DFT results

We ran optB88-vdW//rev-vdW-DF2 on the reaction Ru(PhEt)(chd)(g) + 14 HCOOH(g) → Ru(s) + 28 CO(g) + 23 H2(g) (PhEt: ethylbenzene, chd: 1,3-cyclohexadiene) (remark: this method missed its lab check, putting depositions too far uphill) and found that its electronic reaction energy is 32.20 eV, its reaction free energy with each gas at 1 bar (200 °C) is 2.19 eV, its reaction free energy with each gas at 1 bar (300 °C) is -2.81 eV and its reaction free energy with each gas at 1 bar (400 °C) is -7.84 eV.
We ran HSE06 on H_i in a-InGaZnO4 (quench rate 270 K/ps) (sample #3 (168 atoms), Fermi level at the CBM, relative to ½H2) (remark: a learned potential made the glass; not checked against measurements; includes a lasting rearrangement of the glass) and found that its formation energy at the most stable site (charge -1, as a hydroxyl beside two trapped electrons) is 0.03 eV.